First-principles data

| crystal | space group | system | functional | remark | result |
|---|---|---|---|---|---|
| YbB2 | P6/mmm | (0001) surface, ending in half a plane of Yb over 2 B | r²SCAN | - | magnetic moment within the atomic spheres of the uppermost Yb atoms 0.13 μ_B |
| AgSnO5P | No. 15 | Cr(Sn) center | r2SCAN with HSE06 band edges | further charges may be stable | number of unpaired electrons per defect of charge 0 2; number of unpaired electrons per defect of charge -1 3 |
| Ni3Ge2 | No. 51 | neutral v(Ge) center, 2e site (0.25, 0, 0.68), under Ge-rich conditions | r²SCAN | ends as Ni on Ge's site beside a vacancy of Ni | formation energy E_f 1.83 eV |
| IrSnCuS4 | No. 74 | (100)-oriented surface, S termination above CuIrS2, from the bulk band edges | HSE | - | valence band maximum below the vacuum level 6.37 eV |
| HgAg4Ge2S7 | No. 9 | v(Ag) center, Wyckoff position 4a at (0.21, 0.31, 0.07), chemical potentials most favourable to the defect | r2SCAN with HSE06 band edges | - | charge-state +1 formation energy (EF at the VB maximum) 0.38 eV; charge-state -1 formation energy (EF at the VB maximum) 1.19 eV |
| In2CuAgSe4 | No. 82 | (101)-oriented surface, Ag termination above Se, from the bulk band edges | HSE | - | EA 4.85 eV |
| β-CuSCN | No. 186 | As(S) center, atomic chemical potentials pinned by the products of host decomposition | r2SCAN with HSE06 band edges | further charges may be stable | defect formation enthalpy with the Fermi energy at midgap 1.00 eV |
| hafnon (HfSiO4) | - | (F(O) + Y(Hf)) complex | HSE | - | μ_spin(q = +1) 1 μ_B; μ_spin(q = 0) 0 μ_B |
| Hf3ZrS8 | R-3m | Zr vacancy | r2SCAN+rVV10 with HSE06 band edges | - | ε(2+/0) − Ev 0.51 eV; Ec − ε(2+/0) 1.20 eV; ε(0/2-) − Ev 1.06 eV; Ec − ε(0/2-) 0.64 eV; ε(2-/4-) − Ev 1.36 eV; Ec − ε(2-/4-) 0.34 eV |
| Ga5IrSc3 | No. 189 | (0001)-oriented surface, 5 Ga termination above Sc3Ir | r²SCAN | - | workfunction 4.61 eV |
| h-BN | P63/mmc | Al on B's site next to C on B's site | HSE | some electrons of Al_B–C_B(-2) may be the host's own; the host may rearrange around Al_B–C_B(-2) | μ_spin(q = -2) 1 μ_B |
| chalcopyrite CuAlS2 | I-42d | (102) surface, ending in CuAlS2 over CuAlS2, from the bulk band edges | HSE | - | valence band maximum below the vacuum level 6.38 eV |